{"formula": "Mn2CoAu intermetallic", "sg": "P4/mmm", "xc": "DFT-r2SCAN", "states at the Fermi level [per eV per atom]": 0.31}
{"formula": "MnAu6Al intermetallic", "sg": "I4/mmm", "xc": "DFT-r2SCAN", "field gradient Vzz (Mn) [×10²¹ V/m²]": 0.50, "field gradient's asymmetry (Mn)": 0.00, "quadrupole coupling size (Mn) [MHz]": 4.00, "highest NQR line (Mn) [MHz]": 1.20, "field gradient Vzz (Al) [×10²¹ V/m²]": 0.44, "field gradient's asymmetry (Al)": 0.00}